Calculated properties

Q: What does band alignment in G0W0 (on r²SCAN's bands) give for the (001) surface of AlNbF8 (P-1)?
A: The E_vac − E_VBM at the G0W0 level is 12.97 eV and the EA (G0W0, most stable surface) is 3.00 eV.